DFT results

r2SCAN predicts that the (10-11) surface of Ti2N in P-31m (12.9 Å film) has an average nearest-neighbor distance of 2.041 angstrom, a film thickness t from the outermost nuclear positions of 12.10 angstrom and a shortest interatomic distance d$_{min}$ of 1.946 angstrom. PBEsol gives the point defect $\mathrm{Sn_{Cr}}$ in CrVMoO$_7$ in #2 (site fraction 1/4) a total spin magnetic moment of the cell of 8 Bohr magnetons and a maximum local spin moment of 2.195 Bohr magnetons. r2SCAN predicts that the (110) surface of MgLaYAg in P4mm (10.6 Å film) has a DOS within ~0.2 eV of E$_F$ of 0.988 states/eV per atom. PBEsol gives Ba2ZnNAs in P21/m a reciprocal of the direction-averaged inverse hole effective mass of 0.268 m₀, an isotropic shear modulus μ (Hill approximation) of 24.22 GPa, a VRH-averaged elastic modulus E of 61.96 GPa, a Poisson's ratio (Voigt–Reuss–Hill average) of 0.279 and a polycrystalline longitudinal sound velocity of 3.739 km s⁻¹. PET-MAD-S 1.6 (machine-learned potential) gives Nb$_4$B$_2$SnS in #187 an isotropic shear modulus μ (Hill approximation) of 92.75 GPa, a VRH-averaged elastic modulus E of 231.8 GPa, an elastic tensor component C$_{11}$ of 263.0 GPa, an elastic tensor component C$_{12}$ of 73.67 GPa, an elastic tensor component C$_{13}$ of 124.0 GPa and an elastic tensor component C$_{33}$ of 220.1 GPa. rVV10 predicts that a neutral S vacancy (site 6 of 8) in VMo2TaS8 in P3m1 (36-atom cell, from the pure elements) has a formation energy E$_f$ of 3.01 eV. r2SCAN predicts that the neutral point defect $\mathrm{Cu_{S}}$ (next to 3 Cr and 1 Cu) in A-site-ordered spinel CuGaCr$_4$S$_8$ (vs. pure elements, 28 atoms/cell) (remark: not the ground state) has a formation energy E$_f$ of 3.93 eV. HSE06 gives the (11-20) surface of AgInSeTe in R3m (6.7 Å film) an electron affinity χ of 4.50 eV. HSE06 gives Hf$_2$ZrNi$_2$Pd$_2$As$_4$ in #42 a mean atomic volume of 18.6 Å^3/atom. LDA gives the neutral point defect $\mathrm{Se_{Ge}}$ in Y$_6$Ge$_2$As$_3$Se in #2 (calculated in a cell of 36 atoms) a DOS within ~0.4 eV of E$_F$ of 0.289 states/eV per atom. AM05 gives PdPt$_3$Si$_4$ in #6 (remark: doubtful: it includes the strain energy of another functional's geometry) a mixing enthalpy with respect to Pnma PtSi and Pnma PdSi of -6.630 meV/atom. r2SCAN predicts that the neutral point defect $\mathrm{Pb_{i}}$ in PbRuTeO$_6$ in #149 (calculated in a cell of 27 atoms) has a total spin magnetic moment of the cell of 4 Bohr magnetons and a maximum local spin moment of 1.183 Bohr magnetons.